| Formula | Symmetry | Case | Functional | Result |
|---|---|---|---|---|
| orthorhombic PdPtSi2 | Pmc21 | neutral interstitial B atom, 32-atom cell | PBE | largest displacement magnitude among host-lattice atoms 1.000 Å |
| MnAu2Al | Fm-3m | (110) surface, 9.0 Å film | RPBE | magnetization M 1.04 μ_B/atom |